Task: estimate the r2SCAN+rVV10 result for the potassium strontium bromide KSr3Br7 (space group C2/m).
Answer: atomic volume 34.5 Å³ per atom

Task: estimate the r2SCAN+rVV10 result for the silver indium tin selenide AgInSnSe3 (space group Cmcm).
Answer: hole effective mass along the c axis 0.33 m₀, b-axis hole effective mass 0.56 m₀ and hole mass along the a-axis 0.94 m₀

Q: What does DFT (r2SCAN) give for the sodium lithium palladium fluoride NaLiPdF5 (space group C2/c)?
A: The separation of the two highest valence bands in the VBM spin channel is 0.00 eV.

Task: estimate the DFT (r2SCAN) result for the lanthanum gallium carbide La6Ga2C (space group P21/c).
Answer: product of resistivity and electron mean free path along the least favourable axis 53.0 ×10⁻¹⁶ Ω m²

Task: estimate the DFT (r2SCAN) result for Nb2Co3Ge (space group P63/mmc).
Answer: net magnetic moment μ 1.06 Bohr magnetons per atom

Task: estimate the DFT (r2SCAN) result for the zirconium niobium boride ZrNb2B4 (space group Immm) (remark: metallic, and in good metals electrons carry most of the heat).
Answer: B/G ratio 1.20, v_l 8.91 km s⁻¹, S-wave velocity V_S 5.60 km s⁻¹, Debye-averaged speed of sound 6.16 km s⁻¹, T_Debye 827 K and minimal lattice thermal conductivity (k_min) 2.3 W m-1 K-1

Task: estimate the r2SCAN + SOC result for KCaI2Br (space group P21/m).
Answer: valence-band spin splitting 0.00 meV, valence-band spin-splitting constant 0.00 eV Å, CB spin splitting 0.00 meV and spin-splitting coefficient α_CB 0.00 eV Å

Task: estimate the DFT (r2SCAN) result for CaZn10Ga2 (space group Fmmm).
Answer: σ_abs/V for a small spherical nanoparticle in water at λ = 400–700 nm 7.0 μm²/μm³ and σ_abs/V for a small spherical nanoparticle in water at λ = 700–1350 nm 2.1 μm²/μm³

Q: What does r2SCAN+rVV10 give for the sodium gallium bromide NaGa2Br3 (space group I4/mmm)?
A: The shortest Na–Br distance is 2.87 Å and the shortest Ga–Br distance is 3.02 Å.

Task: estimate the DFT (r2SCAN) result for LaIn(PO4)2 (space group P-3).
Answer: mean La Bader volume 18.4 Å^3, mean In Bader volume 11.6 Å^3, mean P Bader volume 2.7 Å^3 and mean O Bader volume 15.1 Å^3

Task: estimate the DFT (r2SCAN) result for Mg3Rh2 intermetallic (space group I4/mmm).
Answer: Rh 4d contribution to N(E_F) in states per eV per Rh atom 0.38

Q: What does DFT (r2SCAN) give for K3PuO4(OH)2·2H2O (space group P21/c)?
A: The computed band gap is 2.31 eV.

Task: estimate the DFT (r2SCAN) result for NaLiSi2O5·2H2O (space group C2/c).
Answer: absolute value of the nuclear quadrupole coupling constant of lithium 0.033 MHz, highest NQR transition frequency for Li 0.017 MHz, principal EFG component V_zz at the Si site -3.27 ×10²¹ V/m² and η_Q(Si) 0.13

Task: estimate the r2SCAN+U+rVV10 result for the rubidium potassium manganese bromide Rb2KMn3Br9 (space group R-3m).
Answer: shortest Mn–Br distance 2.65 Å, shortest K–Br distance 3.72 Å and shortest Rb–Br distance 3.72 Å

Task: estimate the DFT (r2SCAN) result for ordered Ba0.5Sr0.5ZnSn (space group P-3m1).
Answer: atomic volume 29.9 Å³ per atom

Task: estimate the DFT (r2SCAN) result for Sc3CSbN (space group P-3m1).
Answer: L* value 75, a* value 2, b* 11 and C* 11